Crystal & Symmetry & System & Theory & Remark & Theoretical band gap [eV] \\
\hline
UReB₃ & No. 194 & +1.2% (0001) biaxial strain & mBEEF & - & 0.00 \\
VAu₂ & No. 63 & -4.5% [100] uniaxial strain, lateral dimensions fixed & HSE06 & doubtful & 0.00 \\
Pd₂AuAgSn₄ & No. 164 & +1% strain applied along the [0001] axis & PBEsol & - & 0.00 \\
Mo₂VSi₂ & No. 127 & under biaxial strain of +2.4% in the (001) plane, other dimensions fixed & TM & - & 0.00 \\
CdZnS2 & P3m1 & +1% biaxial strain in the (0001) plane & PBE0@PBE & - & 3.16 \\
AgAu2Pb & Cmc21 & - & HISS+SOC & - & 0.00 \\
LiNbO3-type ZnGeO3 & R3c & - & HSE06 & - & 3.63 \\
LaCu & P63/mmc & - & HSE06 & - & 0.00 \\